Calculated properties

Formula  Symmetry  System  Theory  Result
SiHCl2 adsorbed on Si-terminated PtSi(011) (axes b < a < c) precovered with 3.8 CH2CHCH2 per nm²  -  slab cell with a surface area of 1.58 nm²  rev-vdW-DF2  nearest-neighbour distance from adsorbate Si to surface Si 2.35 angstrom; longest intra-adsorbate Cl-Si bond length 2.09 angstrom; Si–H bond length in the adsorbate 1.49 angstrom
beta-Ga2O3  C2/m  C on O's site next to Si on Ga's site, charge 0, spin 1/2, on the Ga site with 4 O at a mean 1.84 Å and the O site with 3 Ga at a mean 1.87 Å, about C1 symmetry, nucleus: O with 3 Ga at 1.85 to 1.93 Å, 2.76 Å from the atom with the most spin  DFT-HSE06  atomic p spin population ρ_p (PAW sphere) 0.032 electrons